First-principles data

Ge$_{3}$Si$_{3}$N$_{8}$ (space group No. 9) / DFT-PBEsol / directional harmonic mean hole mass ⟨1/m$_{h}$*⟩⁻¹ 1.418 m₀
Ruddlesden-Popper Sr2SnO4 (space group I4/mmm), +2% biaxial strain in the (100) plane, other dimensions held / DFT-PBEsol / directional harmonic mean hole mass ⟨1/m$_{h}$*⟩⁻¹ 1.368 m₀ / total energy per atom referenced to zero strain 10.40 meV/atom / mean in-plane stress (negative in compression) 5.575 GPa
Li2GaAlO4 (space group C2/m) / RPBE (remark: doubtful) / directional harmonic mean hole mass ⟨1/m$_{h}$*⟩⁻¹ 1.232 m₀
Sr2AlTaO6 (space group P4/mmm), +1.5% biaxial strain in the (001) plane / DFT (r2SCAN) (remark: doubtful) / directional harmonic mean hole mass ⟨1/m$_{h}$*⟩⁻¹ 1.292 m₀